Formula & Symmetry & Case & Theory & Remark & Result & observed \\
\hline
c-silicon & - & substitutional sulfur atom (S$_\text{Si}$), total magnetic moment 1 μB for q = +1 and 0 μB for q = 0 & DD-r²SCAN & such values missed their lab check & E(q = +1, R$_{eq}$ of q = 0) − E(q = +1, R$_{eq}$ of q = +1) 0.02 eV; dimensionless Huang–Rhys coupling constant S for the defect relaxing in charge state +1 from its charge 0 geometry 0.54; effective phonon frequency ħΩ for charge state +1 in the +1/0 configuration coordinate diagram 37 meV; E(q = 0, R$_{eq}$ of q = +1) − E(q = 0, R$_{eq}$ of q = 0) 0.02 eV; dimensionless Huang–Rhys coupling constant S for the defect relaxing in charge state 0 from its charge +1 geometry 0.54; effective phonon frequency ħΩ for charge state 0 in the +1/0 configuration coordinate diagram 37 meV & - \\
tantalum disilicide (TaSi$_{2}$) & P6$_{2}$22 & tantalum-site vacancy (V$_\text{Ta}$) & r2SCAN meta-GGA & not checked against measurements; a lower path may exist & migration volume in the basal plane 8.1 Å^3; harmonic TST attempt frequency (Vineyard) for basal-plane hops 680 THz; unstable-mode frequency (magnitude) at the saddle point for a jump in the ab plane 3.0 THz & - \\
interstitial O in non-crystalline In-Ga oxide of metal ratio In:Ga = 1:1 & - & at a site where it rests at charge 0 as a peroxide ion, with O bonded to Ga at 1.95 Å, and O bonded to Ga at 1.92 Å, Ga at 1.96 Å, Fermi level at the conduction band minimum, against ½O2 & HSE06 hybrid DFT & a learned potential made the glass; not checked against measurements, and a related check on crystals missed; a single hole may be bound too weakly; one site in one model & energy required to form the defect in charge state -1 0.10 eV & - \\
the reaction Ru(CH2CHCHCH)* → Ru* + CH2CHCHCH* on Ru(10-15) & - & - & r²SCAN+rVV10//rev-vdW-DF2 & the same calculation in rev-vdW-DF2 missed its lab check & activation energy (E$_{a}$) relative to the adsorbed reactant state 0.53 eV & - \\
Si-H cleavage reaction between the F⁻ anion and silicon in aqueous media (cluster model: SiH(SiH$_{3}$)$_{2}$-H) & - & 1 further explicit water, etchant at 1 mol/L, associative path & PBE0-D3(BJ)/SMD//B3LYP-D4 & this method missed its lab check; with so few waters the separated reactants lie too high, so the etchant seems too reactive & Gibbs free energy of association of the separated reactants into the reactant complex at 25 °C 24.7 kJ mol⁻¹; Gibbs free energy of the first transition state (Si-F bond formation) relative to the separated reactants at 25 °C 30.3 kJ mol⁻¹; Gibbs free energy of the intermediate (adduct) relative to the separated reactants at 25 °C 15.7 kJ mol⁻¹; ΔG(separated reactants → TS2) for Si–H bond cleavage with transfer of H at 25 °C 78.4 kJ mol⁻¹; ΔG$_{PC}$ relative to isolated reactants (T = 25 °C) -20.9 kJ mol⁻¹ & - \\
clean W(110) surface & - & etch step HCl(g) → Cl (on 3 W) + H (on 3 W) (HCl breaking its H-Cl bond), surface area of 1.13 nm² per cell & r²SCAN+rVV10 & not checked against measurements; no saddle was found & forward activation energy, relative to the initial state (IS) 0.00 eV & - \\
bixbyite-structure In$_{2}$O$_{3}$(111) fluorinated to 3.4 F per nm² & - & ligand transfer F* + Al(CH3)3 → CH3* + AlF(CH3)2, which hands CH3 to a top In atom (originally bonded to 3 O and 3 F), surface area of 1.78 nm² per cell & r²SCAN+rVV10 & this method missed its lab check on barriers; a higher saddle may lie on the way & reaction barrier with respect to the adsorbed reactant 1.13 eV; transition-state energy relative to the separated reactants -0.65 eV; E$_{a}$,rev (from the adsorbed products) 1.99 eV; overall barrier including desorption (largest rise from any state to a later one) 2.55 eV & - \\
Ta on Mo's site beside a vacancy of Se in free-standing monolayer 2H-MoSe2 & - & - & r²SCAN+rVV10 & not checked against measurements & formation energy when neutral (from bcc Ta, bcc Mo and solid Se) 2.49 eV & - \\
Se solute at the Σ5(310)[001] STGB in fcc Cu & - & 0.81 nm² per solute atom & DFT (PBEsol) & the same calculation in r2SCAN missed its lab check & min E$_{seg}$ vs. substitutional solute in bulk Cu (E$_{seg}$ < 0: segregation favored) -0.81 eV & - \\
the reaction Co(tmeda)Cl* → Co(tmeda)* + Cl* on Co/Si-terminated CoSi(100) & - & tmeda: tetramethylethylenediamine & harmonic transition-state theory on RPBE//rev-vdW-DF2 & - & lg(k$_{fwd}$/s⁻¹) at 200 °C 10.1; lg(k$_{fwd}$/s⁻¹) at 300 °C 10.6; lg(k$_{fwd}$/s⁻¹) at 400 °C 11.0; log10 of the backward rate constant in site⁻¹ s⁻¹ at 300 °C and unit coverages 12.0 & - \\
amorphous SiO$_{2}$ with 4.1 OH/nm² & - & reaction Ru(chd)(CO)3 → Ru(chd)(CO)2* + CO (Ru(chd)(CO)3 = tricarbonyl(1,3-cyclohexadiene)ruthenium) at a full inhibitor layer of (dimethylamino)trimethylsilane (bound by SiMe3(NMe2) + H* → SiC3H9* + C2H7N; 2.8 per nm²), less one molecule per cell,, 1.45 nm² supercell, gas pressure 10 Pa & transition-state theory on HSE06-D3(BJ)//r²SCAN+rVV10 & not checked against measurements; a product has no bond to the surface, and might desorb; one patch of a glass that a learned potential made; the slab has a lower form; with estimated vibrations & log10(k_−1/s⁻¹) for the reverse step at 250 °C 11.2; activation energy from the local Arrhenius slope for gaseous product desorption at 250 °C 0.19 eV; 250 °C desorption rate constant of the gaseous product, as log10(k/s⁻¹) 11.6 & - \\
gaseous SiHClBr2 & - & name: dibromochlorosilane & PBE0-D3(BJ)//ωB97X-D3(BJ) & not checked against measurements & adiabatic electron affinity (AEA) 0.97 eV; first VDE of the corresponding monoanion 2.78 eV & - \\
gas-phase reaction [InCl2(NEt2)]2 → 2 InCl2(NEt2) & - & - & CCSD(T)//PBE0-D3(BJ) & not checked against measurements & ΔH$_{diss}$(298 K) 264.3 kJ mol⁻¹ & - \\
Be-doped polar orthorhombic Hf$_{0.5}$Zr$_{0.5}$O$_{2}$ (Pca2₁) with Be on 3.12% of cation sites and charge-compensating vacancies on 1.56% of O sites & - & zero external stress, random alloy modelled by one Zr$_{16}$Hf$_{15}$BeO$_{63}$ SQS & r2SCAN meta-GGA & not checked against measurements & a 5.261 angstrom; b-axis length 5.049 angstrom; lattice constant c 5.096 angstrom & - \\
aluminum (Al) & Fm-3m & V replacing Al at the coherent twin interface with (111) twin plane & RPBE on r²SCAN geometries & not checked against measurements; the reference site may not be converged; this method finds another magnetic state & E$_{seg}$ at the site nearest the fault plane, negative for binding -0.007 eV & - \\
gaseous trichloro(propyl)silane (Si(nPr)Cl3) & - & C atom (bonded to 2 H, C and Si), isolated molecule & HSE06 ΔSCF on r²SCAN+rVV10 geometries & - & C 1s core-electron binding energy (CEBE) relative to vacuum after calibration to a single measured line 290.67 eV; C 1s BE shift from C with 4 bonded H neighbors in CH$_{4}$ vapor -0.17 eV & - \\
tantalum nitride (TaN) & P-62m & fluorine diffusing interstitially, via kick-out of N by F, along the slowest diffusion direction, in the (001) plane & RPBE + harmonic transition-state theory on rescaled r²SCAN geometries and vibrations & not checked against measurements; a lower path may have been missed & log₁₀ D (D in m²/s) at 100 °C -61.1; log₁₀ D (D in m²/s) at 400 °C -36.6; log₁₀ D (D in m²/s) at 800 °C -25.3; effective activation energy of diffusivity, −k$_{B}$ d(ln D)/d(1/T), at 400 °C 4.07 eV; log10 of the diffusion pre-exponential factor D$_{0}$ (m²/s) at 400 °C -6.2 & - \\
Ni(tmeda)Cl2 adsorbed on Al/Ni-terminated NiAl(110) precovered with 6.1 Cl per nm² & - & 1.64 nm² cell, tmeda: tetramethylethylenediamine & RPBE//rev-vdW-DF2 & the same calculation in rev-vdW-DF2 missed its lab check on clean surfaces; the search may have missed a lower arrangement of the layer; may be bound too weakly, as this method favours another spin & adsorption energy (negative values indicate binding) 0.06 eV; weakening of adsorption relative to the clean surface (positive if weaker) 0.14 eV & - \\
4H-silicon carbide & - & aluminum replacing silicon (Al$_\text{Si}$), 4H polytype, charge -1, on the Si site with 4 C at 1.89 to 1.90 Å, atom: Si with 4 C at 1.85 to 1.90 Å, 3.1 Å from the defect & PBEsol ΔSCF on r²SCAN geometries & such values missed their lab check; the frozen core may make Si's shifts 10 to 20% too large & Si 2p core-level shift relative to the same site in the perfect crystal -0.48 eV; Si 2p XPS chemical shift vs. the mean of all silicon sites in the defect-free crystal -0.46 eV & - \\
Ga-doped polar orthorhombic Hf$_{0.5}$Zr$_{0.5}$O$_{2}$ (Pca2₁) with Ga on 6.25% of cation sites and charge-compensating vacancies on 1.56% of O sites & - & (111) film, +2% biaxial strain, Hf$_{15}$Zr$_{15}$Ga$_{2}$O$_{63}$ SQS cell, homogeneous polarization switching via Pbcm with O crossing the cation planes & r2SCAN meta-GGA & the same calculation in r2SCAN+rVV10 missed its lab check; real films switch at far lower fields & homogeneous-switching coercive field from the path's steepest slope, forward 17.0 MV/cm; backward intrinsic coercive field (maximum-slope estimate from the switching path) 15.6 MV/cm & - \\
lead (Pb) & Fm-3m & - & DFT (PBEsol) & - & E$_{coh}$ 3.35 eV/atom & cohesive energy = 46.34 kcal/mol (molar heat of sublimation) \\
cobalt disilicide (CoSi$_{2}$) & Fm-3m & germanium atoms randomly occupying silicon lattice sites, Si-site fraction 4%, overall site fraction 2.9/100 & DFT (PBEsol) & - & typical Ge–Ge NN distance 4.14 angstrom; typical nearest-neighbor distance from Ge to Co 2.33 angstrom; typical nearest-neighbor distance from Ge to Si 2.68 angstrom; typical Co–Co NN distance 3.74 angstrom; typical nearest-neighbor distance from Co to Si 2.29 angstrom; typical Si–Si NN distance 2.65 angstrom & - \\
fragmentation of adsorbed CCHCHCHCC into CHCHCHC and C2 adspecies on Al-terminated Al$_{3}$Ti(110) & - & - & RPBE//rev-vdW-DF2 & the barrier may be too low, as DFT didn't follow the whole path & activation energy (E$_{a}$) relative to the adsorbed reactant state 0.99 eV & - \\
unsaturated bond on a Ge atom bonded to three other Ge atoms, close to the interface of HfO$_{2}$ on Ge(001) & - & 0.7 Å into the Ge from interface 2, the lower (001) face of Ge against HfO2, total charge 0, reaction: Ge• + H2 → Ge-H + H & LC-ωPBE & one path at one site in one model; the released atom ends up bonded, not free; an end point may not be fully relaxed; may include a change elsewhere in the stack; more than one step, with one saddle converged; the path dips below its start; not checked against measurements & forward activation energy 0.74 eV & - \\
two-atom system of uncharged Ga and Hf in free space & - & collision: head-on, energy: CM frame, electronic state: lowest found & scalar-relativistic PBE0 & not checked against measurements; lacks spin-orbit coupling, which matters here & classical turning point at 1 eV 2.013 angstrom; classical turning point at 3 eV 1.878 angstrom; classical turning point at 10 eV 1.641 angstrom; classical turning point at 30 eV 1.389 angstrom; classical turning point at 100 eV 1.113 angstrom & - \\
clean Mo(110) surface & - & surface Mo atom (bonded to 10 Mo, and to F of the adsorbate; level with the adsorbate-free surface's top heavy atom; one of 2 alike) beside intact adsorbed hexafluorobutadiene, adsorption density 0.89 nm⁻² & r²SCAN ΔSCF on r²SCAN+rVV10 geometries & its lab check passed, but had no case like this; at best metastable, as a reacted form is lower & binding energy of the Mo 3d5/2 photoemission line (zero at the Fermi level, calibrated using one measured line) 227.78 eV; binding energy offset of the molybdenum 3d5/2 photoemission peak from the substrate's own peak -0.11 eV; initial-state contribution to the Mo 3d5/2 core-level shift relative to the substrate peak 0.05 eV; Mo 3d5/2 final-state shift vs. the substrate line -0.16 eV & - \\
the reaction SiF3N(CH3)2* → N(CH3)2* + SiF3* on Si-terminated PtSi(011) (axes b < a < c) & - & - & optB88-vdW//rev-vdW-DF2 & the same calculation in rev-vdW-DF2 missed its lab check & activation energy (E$_{a}$) relative to the adsorbed reactant state 0.33 eV; TS energy vs. gas-phase reactant -0.56 eV & - \\
amorphous indium gallium zinc oxide with an atomic ratio of In:Ga:Zn = 1:4:1 & - & Zn atom (bonded to 4 O at 1.97 to 2.02 Å), melt-quench model no. 2, without defects & HSE06 on r²SCAN geometries & such values missed their lab check; a learned potential made the glass & ⁶⁷Zn quadrupole coupling C_Q (eQV_zz/h) 18.9 MHz & - \\
gaseous CoBr(CO)3⁻ & - & doublet, anion of: bromotricarbonylcobalt & ωB97X-D3(BJ) & - & Hirshfeld partial charge on cobalt -0.11 e; Hirshfeld partial charge on bromine -0.47 e; Hirshfeld q$_{min}$(CO ligand) -0.16 e; most positive Hirshfeld charge on a single CO ligand -0.10 e; Hirshfeld N$_{α}$ − N$_{β}$ for the Co atom 1.07; Hirshfeld N$_{α}$ − N$_{β}$ for the Br atom 0.06 & - \\
HZO (HfZrO$_{4}$) & P2$_{1}$ & gallium replacing zirconium (Ga$_\text{Zr}$), ordered alloy & r2SCAN meta-GGA & - & shortest Ga–O separation, defect charge +1 1.88 angstrom; off-center displacement of Ga (charge state +1) 0.38 angstrom & - \\
alpha-aluminum oxide & - & germanium in an interstitial position (Ge$_\text{i}$), in the lowest-energy configuration along its migration path & HSE06 hybrid DFT & a rival form or path lies close; not checked against measurements & lowest principal value of the defect elastic dipole, q = +4, Fermi energy at the valence-band maximum (expansion positive) 8.7 eV; intermediate principal value of the force dipole tensor (elastic dipole, positive for dilation of the crystal) in the +4 charge state, E$_{F}$ at the valence band top 10.3 eV; maximum eigenvalue of the elastic dipole tensor P$_{ij}$ for q = +4 and E$_{F}$ = E$_{VBM}$ (positive = expansive) 61.2 eV & - \\
MFM capacitor at V = 0 (film: Pca21 Hf$_{0.5}$Zr$_{0.5}$O$_{2}$ (001), both electrodes: TiN (111) with Ti termination) & - & 8 cation planes thick, ordered alloy, rock-salt TiN strained to fit the film, abrupt single-domain model, polarization counted from cubic fluorite, with 1 O added for each outermost cation at its top interface, polarized away from the top interface & r²SCAN+rVV10 & not checked against measurements; the film became distorted at an interface; the reference film became distorted at an interface; includes any change in the interface's reconstruction & uncorrected oxygen incorporation energy at the stoichiometric interface with respect to O$_{2}$ at 0 K -5.26 eV per O added & - \\